crystal  space group  functional  result
BiZn₂SbO₆  R3  r²SCAN  valence-band hole effective mass within the ab plane 1.8 mₑ; hole mass parallel to the c-axis 1.3 mₑ
Li₂UO₃  Cmmm  r²SCAN+U  hole mass parallel to the c-axis 7.5 mₑ
Cs₃Tl₂NpCl₉  P-3m1  r²SCAN+rVV10  valence-band hole effective mass within the ab plane 0.77 mₑ; hole mass parallel to the c-axis 1.6 mₑ
LaMnInTe3  Pnma  r²SCAN+rVV10  hole effective mass along [010] 1.0 mₑ; hole mass along the a-axis 2.3 mₑ; hole mass parallel to the c-axis 2.5 mₑ